CoNZn$_3$ (P4/mmm) (-1% axial strain in the [001] direction) was studied in SCAN+rVV10, where its magnetic moment equals 0.17 μB per atom.
chalcopyrite zinc tin phosphide (I$\bar{4}$2d) (+0.8% biaxial strain parallel to (100)) was studied in DD-r²SCANH+SOC, where its calculated smallest direct gap equals 1.601 eV. Measurements on unstrained ZnSnP2 (I-42d) find a band gap of 1.66 eV.
HfS$_4$Zr (P2/m) (-1.6% biaxial strain parallel to (001)) was studied in PBEsol on HSE06 bands + spin-orbit coupling, where its electron mobility at 300 K (mean over directions) equals 37.04 cm²/(V s), its electron mobility at 300 K (in the strained plane, on average) equals 41.73 cm²/(V s), its electron mobility at 300 K (normal to the strained plane) equals 27.66 cm²/(V s), its hole mobility at 300 K (mean over directions) equals 31.11 cm²/(V s), its hole mobility at 300 K (in the strained plane, on average) equals 39.96 cm²/(V s) and its hole mobility at 300 K (normal to the strained plane) equals 13.41 cm²/(V s).
Ge$_4$HfTa$_4$Ti$_2$Zr (Amm2) was studied in HSE06, where its density of states within about 0.4 eV of the Fermi level equals 0.398 states/eV per atom and its highest zone-centre vibration of the computed cell equals 273.4 cm⁻¹.
Within PET-OMAD-S (machine-learned potential), Sc5Al3N8 (Pmmm) (remark: without LO-TO splitting) is found to have a highest zone-center phonon of 743 cm⁻¹.
Within WC, MgO (Fm-3m) (+1.5% shear strain between [001] and [110]) is found to have a calculated smallest direct gap of 4.656 eV. When unstrained MgO (rock-salt, Fm-3m) is measured, the band gap is 7.8 eV (approximate).
Within r2SCAN, Ag$_3$AuSc$_2$ (P4mm) is found to have a formation energy of -0.47 eV per atom.
Rb2NaLiZn2O4 (Cm) was studied in PBEsol, where its mean electronic relative permittivity equals 3.631 and its long-wavelength refractive index (mean over directions) equals 1.906.
Within PBEsol, Si2CGe (Pmm2) (-1.5% uniaxial strain along [010]) (remark: doubtful: the k-mesh, or the interpolation on it, may be too coarse) is found to have a phonon-limited resistivity at 300 K of 56.4 μΩ cm.
BLuPtRh$_2$ (P4/mmm) was studied in HSE06, where its lowest optical phonon at the zone centre (negative if imaginary) equals 91.69 cm⁻¹.
Within PET-MAD-S 1.6+D3(BJ) (machine-learned potential), boron monoselenide (R$\bar{3}$m) is found to have a lowest optical phonon at the zone centre (negative if imaginary) of 130.3 cm⁻¹, a mean lattice thermal conductivity at 300 K of 65.97 W/(m K), a lattice thermal conductivity across the c axis at 300 K of 97.14 W/(m K), a lattice thermal conductivity along the c axis at 300 K of 3.628 W/(m K) and a mean lattice thermal conductivity at 300 K with a single isotope of each element of 138.6 W/(m K).
Cu$_2$O$_2$S$_2$ScY (P4mm) was studied in r²SCAN+D3(BJ)-ATM, where its static dielectric constant equals 30.3.